Q: What does rev-vdW-DF2 give for the surface reaction HCN_ads → CH_ads + N_ads on Rh(111) with 2.0 × 10¹⁴ cm⁻² of preadsorbed CN (1.01 nm² cell)?
A: The length of the breaking C-N bond in the transition state is 1.80 angstrom, the absolute value of the transition-state imaginary frequency, frozen slab is 385 cm^-1, the net atomic Bader charges summed over the adsorbate in the transition state is -0.73 e and the zero-point energy correction to the forward activation energy is -0.05 eV.

Task: estimate the PBEsol (partly with r2SCAN force constants) + T-matrix and Boltzmann transport result for a magnesium interstitial defect (Mg_i) in cubic diamond (C) (neutral, 1e20 defects/cm³) (remark: the same calculation in r2SCAN missed its lab check; from a small supercell, whose images affect the defect strongly).
Answer: defect contribution to the mean phonon scattering rate at 4 THz 2.6 ns⁻¹, defect contribution to the mean phonon scattering rate at 6 THz 33 ns⁻¹, defect contribution to the mean phonon scattering rate at 8 THz 320 ns⁻¹, defect contribution to the mean phonon scattering rate at 12 THz 250 ns⁻¹, defect contribution to the mean phonon scattering rate at 16 THz 230 ns⁻¹ and defect contribution to the mean phonon scattering rate at 24 THz 190 ns⁻¹

Q: What does scalar-relativistic r2SCAN give for the selenium–rubidium neutral-atom pair in isolation (lowest electronic state found, positive if the Rb end is positive)?
A: The net electric dipole at a pair distance of 0.3 Å is 0.65 D, the net electric dipole at a pair distance of 0.35 Å is -0.83 D, the net electric dipole at a pair distance of 0.4 Å is 0.35 D, the net electric dipole at a pair distance of 0.45 Å is 1.28 D, the net electric dipole at a pair distance of 0.5 Å is 1.10 D and the net electric dipole at a pair distance of 0.6 Å is 1.64 D.

Task: estimate the r2SCAN-D4//ωB97X-D3(BJ) result for the gas-phase dissociation IrCp(NMe3) → IrCp + NMe3 (remark: not checked against measurements).
Answer: energy required to break the bond at T = 0 K 1.81 eV

Task: estimate the harmonic transition-state theory on optB88-vdW//rev-vdW-DF2 result for the reaction Ru(C2H5)Cp(CO)2* + O* → Ru(CH3CH)Cp(CO)2* + OH* on Ru(0001) (remark: the same calculation in rev-vdW-DF2 missed its lab check on barriers).
Answer: log10 k_fwd (s⁻¹ per site, unit coverages) at 200 °C 0.4, log10 k_fwd (s⁻¹ per site, unit coverages) at 300 °C 2.6, log10 k_fwd (s⁻¹ per site, unit coverages) at 400 °C 4.2 and log10(k_rev/s⁻¹) at 300 °C, per site at unit coverages 4.0

Q: What does r2SCAN+rVV10 give for PH3 on Si(110) terminated by one H atom per surface Si atom (coverage 0.80 per nm², intact)?
A: The closest-contact distance between adsorbate P and surface H atoms not bonded to each other is 2.98 angstrom and the maximum change in P–H bond length upon adsorption is 0.001 angstrom.

Task: estimate the CCSD(T)//ωB97X-D3(BJ) result for gaseous GeH(OMe) (name: hydrido(methoxo)germanium) (remark: not checked against measurements).
Answer: IP_vert 9.39 eV, adiabatic IP 8.82 eV, vertical EA 0.39 eV, adiabatic electron affinity EA_ad 0.60 eV and anion VDE 0.76 eV

Task: estimate the transition-state theory on ωB97M-V//r2SCAN+rVV10 result for trimethylindium adsorbed on a full inhibitor layer of (dimethylamino)trimethylsilane (bound by SiMe3(NMe2) + H* → SiC3H9* + C2H7N; 2.8 per nm²) on amorphous SiO2 with 4.1 OH/nm² (1.45 nm² cell, gas at 10 Pa) (remark: not checked against measurements; one patch of a glass that a learned potential made; the slab has a lower form; with estimated vibrations).
Answer: base-10 logarithm of the equilibrium fractional coverage of the intact adsorbate at 250 °C, without reactions -6.4

Task: estimate the rev-vdW-DF2 result for MoOBr4 (space group P-1) (remark: has imaginary modes; on a k-mesh that can miss the band edges).
Answer: theoretical bandgap energy 0.72 eV

Q: What does r2SCAN+rVV10 give for the etch step (*N)SiF3 + HF(g) + NH3(g) → *NH + NH3(g) + SiF4(g) (HF breaking the last Si-N back bond, with NH3 as the proton's relay; once the site has reacted with 2 HF) on amorphous Si3N4 with F and NH surface densities of 4.3 and 4.3 nm⁻², respectively (at the Si that starts bonded to F at 1.57, F at 1.58, F at 1.58 and N at 1.67 Å, whose 1.67 Å bond breaks, 1.16 nm² cell) (remark: not checked against measurements; one patch of a glass that a learned potential made; one site of one small amorphous model; the surface is metastable, as it has a lower form)?
A: The total adsorption energy of the two co-adsorbed reactants (negative for exothermic adsorption) is -1.39 eV.

Task: estimate the rev-vdW-DF2//r2SCAN+rVV10 result for the reaction [C6H6N]* + MoCl5 → Cl* + [C6H6N]MoCl4 at a full inhibitor layer of aniline (bound by aniline + OH* → C6H6N* + H2O; 2.7 per nm²), less one molecule per cell, on amorphous MoO3 with 4.1 × 10¹⁴ OH/cm² (model of Mo native oxide) (1.46 nm² cell) (remark: not checked against measurements; one patch of a glass that a learned potential made).
Answer: ΔE, separated reactants → separated products -0.03 eV

Task: estimate the LAK on r2SCAN geometries result for an O atom (bonded to 1 In and 2 Ga; 2.79 Å from the defect) at an O vacancy holding one H (charge +1; as H on metal; the missing O was bonded to 2 In and 1 Ga; nearest metals Ga at 1.9 Å, In at 2.1 Å, In at 2.5 Å, Ga at 3.5 Å and In at 3.5 Å) in amorphous InGaZnO4 cooled from the melt at 270 K/ps (remark: such values missed their lab check; a learned potential made the glass).
Answer: ¹⁷O C_Q 5.89 MHz

Q: What does HSE06 ΔSCF give for an N atom (bonded to 1 H at 1.00 Å, 1 Al at 1.91 Å and 2 Ga at 1.97 Å; bonded to the added H; 3.9 Å into the Al0.25Ga0.75N from the interface at the N face (000-1) of GaN) at interstitial H (charge +1; 4.9 Å into the Al0.25Ga0.75N from the interface at the N face (000-1) of GaN) in a stack of Al0.25Ga0.75N coherently grown on (0001)-oriented GaN (remark: atoms' shifts narrowly missed their lab check; one small model of the interface; the alloy is an ordered stand-in)?
A: The N 1s core-level shift relative to the same atom in the defect-free structure is 1.30 eV.

Q: What does transition-state theory on rev-vdW-DF2//r2SCAN+rVV10 (no better than guessing on published processes) give for the initial uptake of HfCl4 after the inhibitor benzaldehyde (100 Pa; a layer with a one-molecule gap in each cell wherever it stays) on bare W(110) versus amorphous Si3N4 with 4.3 NH2 and 4.3 NH per nm² (precursor at 10 Pa) (remark: this method missed its lab check on sticking probabilities; first steps on ideal surfaces, not a film's selectivity; one patch of a glass that a learned potential made; the slab has a lower form; this approach missed its lab check on selectivity; uptake on Si3N4 may be too high; uptake on W(110) may be too high)?
A: The log10 of the uptake rate ratio of W(110) to Si3N4 at 150 °C is 0.0, the log10 of the uptake rate ratio of W(110) to Si3N4 at 250 °C is 0.0 and the log10 of the uptake rate ratio of W(110) to Si3N4 at 350 °C is 0.0.

Q: What does RPBE-D3//r2SCAN+rVV10 give for SiH4(ads) on bare monoclinic-phase ZrO2(-111) (coverage 0.75 per nm², reacted: split into SiH3 (on O) and H (on Zr), 1 Si-H bond opened) (remark: not checked against measurements; other products may be lower)?
A: The reactive adsorption energy relative to the gas-phase molecule (negative = exothermic) is -0.46 eV.

Task: estimate the HSE06 on r2SCAN geometries result for an In atom (bonded to 6 O; 3.63 Å from the defect) at an O vacancy (charge 0; the missing O was bonded to 3 In; nearest metals In at 1.3 Å, In at 1.9 Å, In at 2.6 Å, In at 3.6 Å and Zn at 3.8 Å) in non-crystalline In–Ga–Zn oxide with [In]:[Ga]:[Zn] = 3:1:2 (remark: such values missed their lab check, which had only other elements; a learned potential made the glass).
Answer: QCC C_Q for In-115 -228 MHz

Q: What does PBE0-D3(BJ)//ωB97X-D3(BJ) give for gaseous SiF3(NHMe) (name: trifluoro(methylamino)silane) (remark: not checked against measurements)?
A: The IP_vert is 10.17 eV and the adiabatic IP is 9.49 eV.

Task: estimate the RPBE//rev-vdW-DF2 result for the decomposition of adsorbed SiClN(C(CH3)(NCH3))(CH3) to adsorbed N,N'-dimethylacetamidinate and adsorbed SiCl over the Co/Si-terminated (100) surface of CoSi (Me-amd: N,N'-dimethylacetamidinate) (remark: not checked against measurements).
Answer: energy change of the surface reaction, each species adsorbed on its own -0.43 eV

Q: What does ωB97M-V/SMD//B3LYP-D4 with 12 explicit outer waters give for the aqueous equilibrium [Hf(OH)4(H2O)2] + C10H16N2O8 ⇌ [Hf(C10H12N2O8)(H2O)2] + 4 H2O (ligand, in any protonation state: ethylenediaminetetraacetate) (remark: not checked against measurements, and ωB97M-V/SMD's mean absolute error on binding constants is 1.8 log units)?
A: The log Keq at 25 °C is 30.8 and the standard Gibbs energy of reaction (ΔrG°) at 25 °C is -175.6 kJ/mol.

Q: What does HSE06 ΔSCF on r2SCAN+rVV10 geometries give for a surface Zn atom (bonded to 3 O, and to C of the adsorbate; 1.1 Å below the adsorbate-free surface's top heavy atom) beside reacted GaMe3 (split into C2H6Ga (on O) and CH3 (on Zn)) on hydroxylated wurtzite ZnO(0001), with 5.6 bridging OH per nm² (coverage 0.92 per nm²) (remark: its lab check passed, but had no case like this; the slab has an unscreened polarization field; the slab's own field lowers the top's lines by roughly 0.2 eV against the substrate's; its calibration, in a metal, may not carry over; other products may be lower)?
A: The binding energy Eb of the zinc 2p3/2 level with respect to the vacuum level of the surface without adsorbates (calibrated to one measured line) is 1023.74 eV.

Q: What does HSE give for a beryllium dopant on an aluminum site (Be_Al) in alpha-Al2O3 (in its lowest form at each charge) (remark: not checked against measurements)?
A: The ΔEf (q = -1, EF = E_VBM) at a hydrostatic volume change ΔV/V0 = -1.5% is -12 meV, the ΔEf (q = -1, EF = E_VBM) at a hydrostatic volume change ΔV/V0 = +1.5% is 1 meV, the E_form(ε_biax = -2%) − E_form(ε_biax = 0), (001) plane, q = -1, EF = EV is -204 meV, the E_form(ε_biax = +2%) − E_form(ε_biax = 0), (001) plane, q = -1, EF = EV is -43 meV, the change in defect formation energy at -1% strain under uniaxial stress along [100] for charge state -1, most favorable orientation, Fermi level at the VBM is -36 meV and the change in defect formation energy at +1% strain under uniaxial stress along [100] for charge state -1, most favorable orientation, Fermi level at the VBM is -8 meV.

Q: What does HSE06 ΔSCF on r2SCAN+rVV10 geometries give for a Cl atom (in Cl3MoO; bonded to Mo, and to Hf of the surface; Cl-Mo 2.47 Å, Cl-surface Hf 2.70 Å; one of 2 alike) of the adsorbed product of the step O-H* + MoOCl4 → O-MoOCl3* + HCl on hydroxylated monoclinic HfO2(-111), with 2.3 terminal OH and 2.3 bridging OH per nm² (coverage 0.76 per nm²) (remark: not checked against measurements; the product may have lower forms)?
A: The Cl 2p3/2 core-level shift (CLS) from the line of Cl bound to Mo in gas-phase MoOCl4 is -1.81 eV.

Q: What does r2SCAN-D4/SMD//B3LYP-D4 give for the aqueous cleavage of the Ta-O bond of TaO(OH)2-OTaO(OH)2 (a cluster model of Ta2O5) by H3PO4 (3 further explicit waters, etchant at 1 mol/L, a path on which the metal first binds the new group) (remark: this method missed its lab check; the change with temperature is unreliable; the metal has fewer neighbors than in many solids, so may react far more easily than its film; the metal may hold too few waters; ωB97M-V's barriers on metals are below measured ones; forms with a further bridge, which can be much lower, were left out)?
A: The common logarithm of the transition-state theory (TST) rate per bond per second in 1 molar etchant at 80 °C is 4.2 and the common logarithm of the transition-state theory (TST) rate per bond per second in 1 molar etchant at 160 °C is 5.7.

Q: What does transition-state theory on optB88-vdW//r2SCAN+rVV10 give for the reaction Ru(tmm)(CO)3 → Ru(tmm)(CO)2* + CO* (Ru(tmm)(CO)3 = tricarbonyl(trimethylenemethane)ruthenium) at a full inhibitor layer of butylphosphonic acid (bound by BuPO3H2 → PC4H10O3* + ½ H2; 5.4 per nm²) on bare W(110) slab (1.48 nm² cell, gas at 10 Pa) (remark: not checked against measurements; from a constrained structure, not a true saddle; the final products' energy is unknown; the inhibitors move aside, over an unknown barrier; with estimated vibrations)?
A: The log10 of the site-normalized net reaction rate in s⁻¹ at 150 °C, with competing channels neglected is -99.1, the log10 of the site-normalized net reaction rate in s⁻¹ at 250 °C, with competing channels neglected is -80.8 and the log10 of the site-normalized net reaction rate in s⁻¹ at 350 °C, with competing channels neglected is -68.3.